First-principles data

formula	symmetry	case	functional	remark	result
zinc monoselenide (ZnSe)	-	-1.5% isotropic strain within the (001) plane	DFT (LDA)	-	elastic strain energy 2.698 meV per atom; mean biaxial stress (tension positive) -1.352 GPa
Ba2TiVO6	P4/mmm	uniaxial strain ∥ [001]: +3%, transverse dimensions constant	SevenNet-0 (machine-learned potential)	-	elastic strain energy 6.501 meV per atom; uniaxial stress σ (positive in tension) 4.163 GPa
MgZn2O3	I-4m2	+2.4% isotropic strain within the (001) plane	SevenNet-l3i5 (machine-learned potential)	-	elastic strain energy 4.001 meV per atom; mean biaxial stress (tension positive) 2.100 GPa
lunar caustic (AgNO3)	R3c	uniaxially strained by +1% along [0001]	DFT (PBEsol)	-	elastic strain energy -0.002 meV per atom; uniaxial stress σ (positive in tension) 0.188 GPa
Yb2RbTlS2Se2	R3m	-3.6% isotropic strain within the (0001) plane	PET-OMat-S (machine-learned potential)	-	elastic strain energy 20.87 meV per atom; mean biaxial stress (tension positive) -3.530 GPa
Ti2NbAl5	Pmm2	-3% biaxial strain in the (100) plane	PET-OMat-S (machine-learned potential)	-	elastic strain energy 17.09 meV per atom; mean biaxial stress (tension positive) -5.785 GPa
ordered In1.5Al0.5O3	R3	+1.5% isotropic strain within the (11-20) plane	MACE-MPA-0 (machine-learned potential)	-	elastic strain energy 4.309 meV per atom; mean biaxial stress (tension positive) 3.769 GPa
VPbS2	P63/mmc	-3% isotropic strain within the (11-20) plane	rev-vdW-DF2	-	elastic strain energy 22.70 meV per atom; mean biaxial stress (tension positive) -5.976 GPa
TiGeSi2N4O2	P1	uniaxially strained by +1% along [010]	DFT (PBEsol)	-	elastic strain energy 0.507 meV per atom; uniaxial stress σ (positive in tension) 1.403 GPa
ordered W0.5Mo0.5SeTe	P-6m2	(0001) plane strained biaxially by +2.4%, remaining dimensions unchanged	r2SCAN+rVV10	doubtful: it includes the strain energy of another functional's geometry	elastic strain energy -3.009 meV per atom
ZnCuRh4O8	F-43m	(111) plane strained biaxially by -3.6%, remaining dimensions unchanged	PET-OMAD-S (machine-learned potential)	-	elastic strain energy 37.08 meV per atom; mean biaxial stress (tension positive) -16.60 GPa
ordered Mg0.5Zn0.5O	I41/amd	uniaxial strain ∥ [100]: +1%, transverse dimensions constant	rigid-ion Morse (force field)	-	elastic strain energy 0.843 meV per atom; uniaxial stress σ (positive in tension) 2.835 GPa
TaVN2	P-6m2	-1.2% isotropic strain within the (10-10) plane	DFT (PBE)	-	elastic strain energy 7.170 meV per atom; mean biaxial stress (tension positive) -9.669 GPa
SnGeSi2O8	Cmmm	-1.6% biaxial strain in the (001) plane	MACE-MPA-0 (machine-learned potential)	-	elastic strain energy 6.366 meV per atom; mean biaxial stress (tension positive) -6.922 GPa
ordered Ga1.5Al0.5O3	Cm	+1.6% isotropic strain within the (001) plane	DFT (PBEsol)	-	elastic strain energy 5.358 meV per atom; mean biaxial stress (tension positive) 5.474 GPa
In2GaP2Sb	P3m1	+4.5% shear strain between [0001] and [11-20]	PET-MAD-S 1.6+D3(BJ) (machine-learned potential)	-	elastic strain energy 3.886 meV per atom; shear stress τ 1.082 GPa
ordered W0.25Mo0.75S2	Imm2	uniaxially strained by -2% along [001]	r2SCAN+D3(BJ)	-	elastic strain energy 5.212 meV per atom; uniaxial stress σ (positive in tension) -4.655 GPa
ordered Ge0.25Si0.75O2	Pmmm	uniaxially strained by -1% along [001]	rigid-ion Morse (force field)	-	elastic strain energy 1.215 meV per atom; uniaxial stress σ (positive in tension) -4.580 GPa
Pb2CGe	P63mc	+1.2% uniaxial strain along [1-100]	MACE-MPA-0 (machine-learned potential)	-	elastic strain energy 0.494 meV per atom; uniaxial stress σ (positive in tension) 0.538 GPa
silicon(IV) oxide (SiO2)	Fd-3m	uniaxially strained by +1.2% along [001]	DFT (r2SCAN)	-	elastic strain energy 0.642 meV per atom; uniaxial stress σ (positive in tension) 1.090 GPa
Ni3Al2Sb2	Cm	under +2.4% shear between [001] and [010]	MACE-MPA-0 (machine-learned potential)	-	elastic strain energy 1.741 meV per atom; shear stress τ 1.431 GPa
2H-tungsten(IV) selenide	-	+1% isotropic strain within the (0001) plane	MACE-MPA-0+D3(BJ) (machine-learned potential)	-	elastic strain energy 2.730 meV per atom; mean biaxial stress (tension positive) 2.076 GPa
ilmenite-type MnNiO3	R-3	-0.8% biaxial strain in the (0001) plane	PET-OMat-S (machine-learned potential)	-	elastic strain energy 1.353 meV per atom; mean biaxial stress (tension positive) -2.777 GPa
CaCdZn	Ima2	-3% biaxial strain in the (001) plane	DFT (PBE)	doubtful	elastic strain energy 14.35 meV per atom